Simulation summary

Within r²SCAN+U+rVV10, RbCo2PdBr8 (rubidium cobalt palladium bromide) (space group No. 2) is found to have a Co quadrupolar coupling constant CQ (absolute value) of 13.2 MHz and a highest nuclear quadrupole resonance frequency of cobalt of 2.70 MHz.
CsSc2F7 (cesium scandium fluoride) (space group No. 65) was studied in r2SCAN meta-GGA, where its Sc quadrupolar coupling constant CQ (absolute value) equals 13.3 MHz and its highest nuclear quadrupole resonance frequency of scandium equals 2.86 MHz.
HfTaCu (space group P4/nmm) was studied in r2SCAN meta-GGA, where its Ta quadrupolar coupling constant CQ (absolute value) equals 1252 MHz, its highest nuclear quadrupole resonance frequency of tantalum equals 268 MHz, its principal EFG component Vzz at the Cu site equals -0.26 ×10²¹ V/m², its asymmetry parameter of the electric field gradient at Cu equals 0.00, its Cu quadrupolar coupling constant CQ (absolute value) equals 1.39 MHz and its highest nuclear quadrupole resonance frequency of copper equals 0.695 MHz.
NbRbOBr2Cl2 (space group No. 5) was studied in r²SCAN+rVV10, where its Nb quadrupolar coupling constant CQ (absolute value) equals 92.4 MHz, its highest nuclear quadrupole resonance frequency of niobium equals 15.1 MHz, its principal EFG component Vzz at the O site equals -1.76 ×10²¹ V/m², its asymmetry parameter of the electric field gradient at O equals 0.58, its O quadrupolar coupling constant CQ (absolute value) equals 1.09 MHz and its highest nuclear quadrupole resonance frequency of oxygen equals 0.309 MHz.
Within r2SCAN meta-GGA, BaMg5Ge2 (barium magnesium germanide) (space group No. 71) is found to have a Ge quadrupolar coupling constant CQ (absolute value) of 10.4 MHz and a highest nuclear quadrupole resonance frequency of germanium of 1.62 MHz.
intermetallic Ni5Cu2Zn2 (space group No. 2) was studied in r2SCAN meta-GGA, where its Zn quadrupolar coupling constant CQ (absolute value) equals 4.40 MHz and its highest nuclear quadrupole resonance frequency of zinc equals 1.31 MHz.
SrNbO3 (strontium niobium oxide) (space group No. 63) was studied in r2SCAN meta-GGA, where its Nb quadrupolar coupling constant CQ (absolute value) equals 41.2 MHz and its highest nuclear quadrupole resonance frequency of niobium equals 6.46 MHz.
intermetallic LaPdIn4 (space group No. 63) was studied in r2SCAN meta-GGA, where its Pd quadrupolar coupling constant CQ (absolute value) equals 24.3 MHz and its highest nuclear quadrupole resonance frequency of palladium equals 6.92 MHz.